First-principles data

Sn at the Σ9 (221)[1-10] symmetric tilt grain boundary in bcc Mo, substituting for Mo 1.1 Å from the boundary plane, one solute atom per 0.89 nm²
functional: r2SCAN meta-GGA
remark: this method missed its lab check
segregation energy from a substitutional site in bulk Mo (negative if bound): -0.57 eV

the reaction Al(CH3CH(CH2)CH3)2(dmap)* → Al(CH3CH(CH2)CH3)2* + dmap* on Al/Ni-terminated NiAl(110), dmap: 1-dimethylamino-2-propoxide
functional: harmonic transition-state theory on optB88-vdW//rev-vdW-DF2
remark: the same calculation in rev-vdW-DF2 missed its lab check on barriers; only an estimate, as no saddle converged
log10 of the forward rate constant in s⁻¹ (200 °C): 4.4
log10 of the forward rate constant in s⁻¹ (300 °C): 6.0
log10 of the forward rate constant in s⁻¹ (400 °C): 7.1
log10 of the backward rate constant in s⁻¹ (300 °C, per site at unit coverages): 8.5
log10 of the reaction probability per collision from the gas (300 °C): 0.0

amorphous In-Ga-Zn-O (In:Ga:Zn = 1:1:4), O atom (bonded to 1 In, 1 Ga and 2 Zn; 2.85 Å from the defect) at an O vacancy holding one H (charge +1; as H on metal; the missing O was bonded to 1 Ga and 2 Zn; nearest metals Ga at 1.7 Å, Zn at 1.9 Å, Zn at 2.9 Å, Ga at 3.4 Å and Zn at 3.4 Å)
functional: LAK on r²SCAN geometries
remark: such values missed their lab check; a learned potential made the glass
quadrupole coupling C_Q of ¹⁷O: 1.35 MHz

clean GaAs(110) surface, reaction SiH4(g) → SiH3* + H* (dissociative adsorption; SiH3 goes to the As atom and H to the Ga atom) at two top atoms that surface each other across a trough (bare Ga and bare As), lateral cell area of 1.35 nm²
functional: HSE06-D3(BJ)//r²SCAN+rVV10
remark: not checked against measurements
adsorption energy before reaction (negative if bound): -0.47 eV
reaction energy (from the separated reactants to the product): -0.42 eV

α-cristobalite SiO<sub>2</sub> (101) with silanol number α<sub>OH</sub> = 4.9 nm⁻² (single silanols), Hf atom (bonded to 4 Cl, and to 2 O of the surface) of intact adsorbed HfCl4, at a coverage of 0.61/nm²
functional: PBEsol ΔSCF on r²SCAN+rVV10 geometries
remark: not checked against measurements; less sure for a transition metal in a compound
core-level Hf 4f7/2 binding-energy shift (relative to Hf bonded to 4 Cl in gaseous HfCl4): -0.88 eV

gaseous Os(OH)2⁻, quartet, anion of: dihydroxoosmium
functional: ωB97X-D3(BJ)
Hirshfeld charge on the Os atom: -0.29 e
Hirshfeld charge on each hydroxo ligand: -0.36 e
Hirshfeld spin population on the Os atom: 2.70
Hirshfeld spin population on each hydroxo ligand: 0.15

gas-phase dissociative electron attachment e⁻ + AlCl2(StBu) → AlCl2 + StBu⁻
functional: r²SCAN-D4//ωB97X-D3(BJ)
remark: not checked against measurements
thermochemical threshold energy at 0 K: 1.73 eV

gas-phase reaction Ni(dmap)2 + H → Ni(CH<sub>3</sub>N(CH<sub>3</sub>)CH<sub>2</sub>CH(CH<sub>2</sub>)O)(dmap) + H<sub>2</sub>, dmap: 1-dimethylamino-2-propoxide
functional: ωB97M-V//ωB97X-D3(BJ)
remark: this method missed its lab check on transition metals' reaction enthalpies
reaction enthalpy at 298 K: -3.1 kJ/mol
Gibbs energy of reaction at 100 °C and 1 bar: -16.1 kJ/mol
Gibbs energy of reaction at 200 °C and 1 bar: -19.8 kJ/mol
Gibbs energy of reaction at 300 °C and 1 bar: -23.8 kJ/mol
Gibbs energy of reaction at 400 °C and 1 bar: -27.8 kJ/mol

bare Cu2O(111), ordered monolayer of the alcohol C4H10O (R-OH → RO* + H*, R = butyl, H* on a surface anion), 3.23 molecules per nm², 1 per cell
functional: BEEF-vdW on rev-vdW-DF2 geometries
remark: this kind of calculation missed its lab check; such changes were mostly too negative; a non-stoichiometric surface may be more stable; protons moved, so the layer isn't quite the equation's product; includes a rearrangement of the surface
change in work function on coating (the step in the vacuum level, with no band bending): -1.84 eV

aqueous reaction SiF<sub>3</sub>-N(SiH<sub>3</sub>)<sub>2</sub> + F⁻ (Si–N cleavage, SiN_x cluster model), with 3 extra explicit water molecules and 1 M etchant, via an associative route
functional: ωB97M-V/SMD//B3LYP-D4
remark: this method missed its lab check
electronic energy of the reactant complex relative to the separated reactants: -24.9 kJ/mol
electronic energy of the first intermediate relative to the separated reactants (adduct): -109.0 kJ/mol
electronic energy of the second transition state relative to the separated reactants (Si-O forms): -87.8 kJ/mol
electronic energy of the second intermediate relative to the separated reactants (adduct): -104.0 kJ/mol
electronic energy of the third transition state relative to the separated reactants (3 H transfers): -49.0 kJ/mol
electronic energy of the third intermediate relative to the separated reactants (adduct): -119.8 kJ/mol

N1 Re3 in P-6m2, structure optimized with r2SCAN
functional: r2SCAN meta-GGA
product ρλ of resistivity and mean free path (constant mean free path, along a): 10.4 ×10⁻¹⁶ Ω m²
product ρλ of resistivity and mean free path (constant mean free path, along c): 6.22 ×10⁻¹⁶ Ω m²
product ρλ of resistivity and mean free path (constant mean free path, from the conductivity's mean over directions): 8.49 ×10⁻¹⁶ Ω m²

m-zirconia, Ta<sub>Zr</sub>
functional: DD-RSH-CAM
remark: a lower state may be missing; this method missed its lab check on levels
emission width at 300 K (hole capture at charge 0): 0.69 eV

gas-phase dissociation MgH(iPr)⁻ → MgH⁻ + iPr
functional: ωB97M-V//ωB97X-D3(BJ)
remark: not checked against measurements
dissociation energy at 0 K: 1.45 eV

gas-phase reaction ZrCp(OMe)3 → ZrCp(OMe)2 + OMe
functional: r²SCAN-D4//PBE0-D3(BJ)
remark: not checked against measurements
bond dissociation enthalpy at 298 K: 422.6 kJ/mol

gaseous CClI, name: chloroiodomethylene
functional: CCSD(T)//ωB97X-D3(BJ)
remark: not checked against measurements
vertical electron affinity: 1.55 eV
adiabatic electron affinity: 1.93 eV
anion vertical detachment energy: 2.12 eV

SiGe (F-43m) with Al on 3.12% of the Ge sites (7.3×10²⁰ cm⁻³), ordered alloy, periodic array of neutral dopants, at the undoped r2SCAN lattice, no spin-orbit coupling
functional: TASK on r²SCAN geometries
remark: the same calculation in HSE06 missed its lab check
computed change in the band gap on doping (between the host-like band edges): -0.058 eV

amorphous InGaZnO4 of low density (5.53 g/cm³), O atom (bonded to 1 In, 1 Ga and 1 Zn; 3.45 Å from the defect) at interstitial H (charge -1; as a hydroxyl; nearest metals In at 2.5 Å, Ga at 2.5 Å, Ga at 2.6 Å, Zn at 2.6 Å and In at 3.1 Å)
functional: r2SCAN meta-GGA
remark: not checked against measurements; a learned potential made the glass; metals trap two of the electrons, and in HSE06 such forms are almost never as stable as charge +1; includes a lasting rearrangement of the glass; without the cell's charged background, about 0.2 eV higher per unit of positive charge; with the core hole its sign may differ
initial-state O 1s binding-energy shift (relative to its element's mean in the defect-free film): -0.38 eV
initial-state O 1s binding-energy shift (relative to the same atom without the defect): 0.01 eV

the gas-phase dissociative ionization e⁻ + SnMe → Sn + CH3⁺ + 2 e⁻
functional: B2GP-PLYP-D3(BJ)//ωB97X-D3(BJ)
remark: not checked against measurements; an atom's spin-orbit lowering may be too small
thermochemical threshold energy at 0 K: 11.98 eV

isolated neutral Mn–Os diatomic system, lowest electronic state obtained, classical binary collision, repulsive part of the potential only, osmium on manganese at rest, incident energy in the lab frame
functional: scalar-relativistic r²SCAN
remark: not checked against measurements
nuclear stopping cross section (at 446 eV): 607 eV Å²
nuclear stopping cross section (at 1339 eV): 1220 eV Å²
nuclear stopping cross section (at 4463 eV): 2400 eV Å²
nuclear stopping cross section (at 13388 eV): 3990 eV Å²

gaseous TaCl4(OMe), name: tetrachloro(methoxo)tantalum
functional: ωB97M-V//ωB97X-D3(BJ)
Cl 3p share of the orbital emptied by vertical ionization: 99 %
root-mean-square radius of the orbital emptied by vertical ionization: 2.0 Å

•Si≡O_3 centre near the polar-face 4H-SiC/SiO<sub>2</sub> interface, 4.6 Å into the amorphous SiO2 from interface 1, the Si face, (0001), of 4H-SiC against SiO2, total charge 0, reaction: Si-H + HF → Si-F + H2
functional: HSE06 hybrid DFT
remark: one path at one site in one model; not checked against measurements
forward barrier: 1.69 eV
reverse barrier: 2.67 eV
reaction energy (final less initial state): -0.98 eV

isolated Al<sub>2</sub>O<sub>3</sub>(001) slab of 6 cation layers built from the θ phase (C2/m), Miller indices referred to a 11.8 × 2.9 × 5.6 Å cell, 2×1 surface cell, 2 HCl adsorbed per 34 Å² cell on each surface
functional: one-shot HSE06 on r²SCAN+rVV10 orbitals and geometries
remark: not checked against measurements
surface energy (mean of both faces, relative to the crystal and free HCl at 0 K): 0.0 J/m2
energy relative to the bulk α (corundum, R-3c) phase and free HCl at 0 K: 49.2 meV per cation
energy of the crystal that it was cut from relative to the bulk α (corundum, R-3c) phase: 45.1 meV per cation
energy change from the bare film (per HCl taken up, negative if favorable): -2.484 eV

gaseous SiF3Br, name: bromotrifluorosilane
functional: ωB97M-V//ωB97X-D3(BJ)
remark: may be wrong, to judge by measurements
vertical ionization energy: 12.03 eV

hydrolytic cleavage of the silicon–oxygen bond of the SiO<sub>2</sub> model compound SiF<sub>3</sub>-OSi(OSiH<sub>3</sub>)<sub>3</sub> by H2O in an aqueous medium, associative pathway in pure water, 3 extra explicit H2O
functional: LC-ωPBE-D3(BJ)/SMD//B3LYP-D4
remark: this method missed its lab check
Gibbs energy of the reactant complex relative to the separated reactants (25 °C): 14.4 kJ/mol
Gibbs energy of the first transition state relative to the separated reactants (Si-O forms, 25 °C): 25.0 kJ/mol
Gibbs energy of the first intermediate relative to the separated reactants (adduct, 25 °C): 1.4 kJ/mol
Gibbs energy of the second transition state relative to the separated reactants (H transfer, 25 °C): 5.0 kJ/mol
Gibbs energy of the second intermediate relative to the separated reactants (adduct, 25 °C): -7.0 kJ/mol
Gibbs energy of the third transition state relative to the separated reactants (H transfer, 25 °C): 13.4 kJ/mol